DFT results

CaPd3O4 [#223], N_{O} defect, 1 out of 16; MS2 (remark: doubtful); density of states within about 0.4 eV of the Fermi level: 0.211 states/eV per atom